{"formula": "orthorhombic C1 Ga1 V3", "sg": "No. 63", "case": "P at infinite dilution", "xc": "r2SCAN", "solution energy of P relative to its pure element [eV]": -2.23, "solution energy of P referenced to its chemical potential at saturation [eV]": 0.23, "ΔV per P atom [Å³]": -4.4}
{"formula": "orthorhombic B4 Ti3", "sg": "No. 71", "case": "P at infinite dilution", "xc": "r2SCAN", "solution energy of P relative to its pure element [eV]": -1.77, "solution energy of P referenced to its chemical potential at saturation [eV]": 1.32, "ΔV per P atom [Å³]": 5.7}
{"formula": "Ti2Ge3Si", "sg": "Pmma", "case": "dilute P solute", "xc": "r2SCAN", "solution energy of P relative to its pure element [eV]": -0.23, "solution energy of P referenced to its chemical potential at saturation [eV]": 1.07, "ΔV per P atom [Å³]": 0.6}
{"formula": "orthorhombic B3 Nb2", "sg": "No. 63", "case": "P at infinite dilution", "xc": "r2SCAN", "solution energy of P relative to its pure element [eV]": 0.98, "solution energy of P referenced to its chemical potential at saturation [eV]": 1.93, "ΔV per P atom [Å³]": 6.1}